DFT results

Compound, Space group, Functional, Result
Ca₂Ni₃IrSn₄, P-4m2, r2SCAN, Sn 5p electron count per atom (filled states) 3.1; Sn 5p-band center vs. EF (occupied states) -3.17 eV
Sb₂S₆O₂₁, P-1, r2SCAN+rVV10, "Sb 5s electron count per atom (filled states) 1.8; antimony 5s band centre (filled states only, valence band top at zero) -5.64 eV; Sb 5p electron count per atom (filled states) 1.3; antimony 5p band centre (filled states only, valence band top at zero) -5.46 eV; S 3p electron count per atom (filled states) 1.3; sulfur 3p band centre (filled states only, valence band top at zero) -6.59 eV"